1. La2(CN2)3 (space group C2/c): r2SCAN+rVV10 volumetric mass density 4.34 g/cc, E_compound − E_competing phases 12 meV per atom, E_coh per atom 6.43 eV/atom
2. Ca2LaAu3 intermetallic (space group Cmmm): DFT (r2SCAN) volumetric mass density 9.11 g/cc, E_compound − E_competing phases 36 meV per atom, E_coh per atom 3.89 eV/atom, density of states at the Fermi level 0.59 per eV per atom
3. Sn8Cd7ZrSb8As8 (space group P1): r2SCAN+rVV10 volumetric mass density 5.65 g/cc, E_compound − E_competing phases 97 meV per atom, E_coh per atom 2.90 eV/atom, density of states at the Fermi level 0.07 per eV per atom
4. scandium aluminum silicide (Sc3AlSi2) (space group Cmcm): DFT (r2SCAN) volumetric mass density 3.17 g/cc, E_compound − E_competing phases 31 meV per atom, E_coh per atom 4.90 eV/atom, density of states at the Fermi level 0.55 per eV per atom
5. BaSrI4 (space group Imma): r2SCAN+rVV10 volumetric mass density 4.21 g/cc, E_compound − E_competing phases 69 meV per atom, E_coh per atom 3.62 eV/atom
6. strontium tin niobium oxide (Sr23SnNb4O32) (space group Cm): DFT (r2SCAN) volumetric mass density 4.81 g/cc, E_compound − E_competing phases 103 meV per atom, E_coh per atom 5.59 eV/atom
7. huebnerite manganese(II) tungstate: r2SCAN+rVV10 volumetric mass density 7.44 g/cc, E_compound − E_competing phases -101 meV per atom, E_coh per atom 6.22 eV/atom; vs expt.: density = 7.228 g/cm³ (huebnerite (wolframite type), 298 K, X-ray density, X-ray diffraction)
8. rubidium niobium selenide (RbNb6Se8) (space group P-3): r2SCAN+rVV10 volumetric mass density 6.79 g/cc, E_compound − E_competing phases -55 meV per atom, E_coh per atom 5.31 eV/atom, density of states at the Fermi level 0.15 per eV per atom